r2SCAN+rVV10 gives rhombohedral ordered LaSe₀.₅S₀.₅ (R3̄m) a zz component of the S electric-field-gradient tensor in its principal axis system of 0.12 ×10²¹ V/m², a η of the EFG at S of 0.00, a magnitude of the S quadrupole coupling constant of 0.200 MHz and a highest S NQR frequency of 0.100 MHz.
r2SCAN+rVV10 gives Ca2AuBi (P4/mmm) a zz component of the Ca electric-field-gradient tensor in its principal axis system of -0.54 ×10²¹ V/m², a η of the EFG at Ca of 0.71, a magnitude of the Ca quadrupole coupling constant of 0.532 MHz, a highest Ca NQR frequency of 0.108 MHz, a zz component of the Bi electric-field-gradient tensor in its principal axis system of 17.3 ×10²¹ V/m² and a η of the EFG at Bi of 0.00.
DFT (r2SCAN) gives monoclinic HfU₂Na₂S₆ (C2/m) a zz component of the Na electric-field-gradient tensor in its principal axis system of -0.32 ×10²¹ V/m², a η of the EFG at Na of 0.07, a magnitude of the Na quadrupole coupling constant of 0.796 MHz, a highest Na NQR frequency of 0.398 MHz, a zz component of the Hf electric-field-gradient tensor in its principal axis system of -6.38 ×10²¹ V/m² and a η of the EFG at Hf of 0.21.
r2SCAN+rVV10 gives SrAgScTe2Se (Cmcm) a zz component of the Se electric-field-gradient tensor in its principal axis system of -3.04 ×10²¹ V/m² and a η of the EFG at Se of 0.39.
DFT (r2SCAN) predicts that orthorhombic Al₅Ag₃Ba₂ (Ibam) has a zz component of the Ba electric-field-gradient tensor in its principal axis system of 2.81 ×10²¹ V/m², a η of the EFG at Ba of 0.03, a magnitude of the Ba quadrupole coupling constant of 16.1 MHz and a highest Ba NQR frequency of 8.03 MHz.
DFT (r2SCAN) gives hexagonal Sn₂FeNb₆ (P6̄2m) a zz component of the Fe electric-field-gradient tensor in its principal axis system of 3.34 ×10²¹ V/m², a η of the EFG at Fe of 0.00, a zz component of the Sn electric-field-gradient tensor in its principal axis system of 11.0 ×10²¹ V/m² and a η of the EFG at Sn of 0.00.
DFT (r2SCAN) predicts that hexagonal Ca₁₀Si₃O₂₄S₃F₂ (P6̄) has a zz component of the Si electric-field-gradient tensor in its principal axis system of -0.60 ×10²¹ V/m², a η of the EFG at Si of 0.72, a zz component of the S electric-field-gradient tensor in its principal axis system of 0.61 ×10²¹ V/m², a η of the EFG at S of 0.28, a magnitude of the S quadrupole coupling constant of 1.03 MHz and a highest S NQR frequency of 0.522 MHz.
DFT (r2SCAN) gives garnet-type In₂Ca₃Ge₃O₁₂ a zz component of the O electric-field-gradient tensor in its principal axis system of 9.81 ×10²¹ V/m², a η of the EFG at O of 0.42, a magnitude of the O quadrupole coupling constant of 6.07 MHz and a highest O NQR frequency of 1.77 MHz.